Computed values

GGA-PBEsol gives a Zr substitutional on Bi (site 2 of 2) in a sheet of Bi4GeSnTe8 (1 in 8) (remark: doubtful) an electron work function of 4.16 eV. HSE gives Sn substituting for Sb in RaCa2Sb2 (space group P-3m1) (1 in 12) a computed max. energy gap near E_F of 0.727 eV, a computed HOMO-LUMO gap of 0.679 eV, a total magnetic moment per cell of 1 μ_B and a maximum local spin moment of 0.269 μ_B. PET-OMat-S (machine-learned potential) gives the (001) surface of ScTi3 (space group Pmmn) (10.4 Å film) a surface formation energy of 1.35 J/m2. GGA-PBEsol predicts that AuK2O2Rb3Te (space group Pmm2, #25) has a mean clamped-ion dielectric constant of 3.456 and a direction-averaged n(0) of 1.859. HSE gives a F substitutional on O (site 1 of 3) in Ba5Co5O14 (space group P-3m1, #164) (1 in 14) a computed max. energy gap near E_F of 1.978 eV, a computed HOMO-LUMO gap of 1.978 eV, a total magnetic moment per cell of 10 μ_B and a maximum local spin moment of 3.099 μ_B. optB88-vdW gives an isolated sheet of Br2LuS2Sc (space group Pmm2, #25) (2 layers) a harmonic mean of the directional hole effective masses of 0.441 m_e. r2SCAN+SOC predicts that the (11-20) face of GaLaRh (space group P6_3/mmc, #194) (6.5 Å film) (remark: doubtful: the cell's symmetry or starting geometry may have kept it from a lower structure) has a DOS near E_F (about ±0.2 eV) of 0.865 states/eV per atom. GGA-PBEsol predicts that Cd2MgSe3 (space group Imm2, #44) has an enthalpy of formation of -0.77 eV per atom.